Computed values

Within DFT-PBEsol, NiCO3 (space group R-3c) (remark: not the ground state) is found to have a net magnetic moment μ of 0.40 μB per atom.